First-principles data

With r2SCAN+U, we obtain for ScV2O4 (space group I41/amd) a Vzz at the Sc nucleus of -1.77 ×10²¹ V/m², a Sc-site field-gradient asymmetry parameter of 0.00, an absolute value of the nuclear quadrupole coupling constant of scandium of 9.44 MHz, a highest pure quadrupole resonance frequency of scandium of 2.02 MHz, a Vzz at the V nucleus of -4.55 ×10²¹ V/m² and a V-site field-gradient asymmetry parameter of 0.25.

Calculations on Rb2FeNpO6 (space group Fm-3m, #225) with r2SCAN+U yield a Vzz at the O nucleus of 6.54 ×10²¹ V/m², an O-site field-gradient asymmetry parameter of 0.00, an absolute value of the nuclear quadrupole coupling constant of oxygen of 4.05 MHz and a highest pure quadrupole resonance frequency of oxygen of 1.21 MHz.